First-principles data

r2SCAN+rVV10 predicts that a surface Al atom (bonded to 3 O, and to O of the adsorbate; 0.3 Å above the adsorbate-free surface's top heavy atom; one of 3 alike) beside intact adsorbed Ti(OMe)4 on pristine α-Al$_{2}$O$_{3}$(0001) (coverage 0.73 per nm²) has a length of the shortest aluminum–oxygen bond of 1.71 Å, a distance from Al to its farthest bonded O neighbor of 1.78 Å and an Al–O bond length to the adsorbate of 1.81 Å.